At the PBEsol on HSE06 bands + spin-orbit coupling level, tetragonal C2GeSi in P-4m2, tetragonal (remark: doubtful) shows an average hole mobility in the strained plane at 300 K of 401.8 cm²/Vs and an out-of-plane hole mobility at 300 K (normal to the strain plane) of 393.7 cm²/Vs.
At the PBEsol on HSE06 bands + spin-orbit coupling level, trigonal HfS4Ti in P-3m1, trigonal ((0001) in-plane biaxial strain of +3.6%) (remark: doubtful) shows an average hole mobility in the strained plane at 300 K of 12.88 cm²/Vs.
At the PBEsol on HSE06 bands + spin-orbit coupling level, tetragonal InN2Sc in I4_1/amd, tetragonal ((001) in-plane biaxial strain of +1.5%) (remark: doubtful) shows an average hole mobility in the strained plane at 300 K of 112.1 cm²/Vs and an out-of-plane hole mobility at 300 K (normal to the strain plane) of 5.745 cm²/Vs.
According to PBEsol on HSE06 bands + spin-orbit coupling, orthorhombic AlGa2NP2 in Imm2, orthorhombic ((001) in-plane biaxial strain of -1%) (remark: doubtful) has an average hole mobility in the strained plane at 300 K of 224.0 cm²/Vs.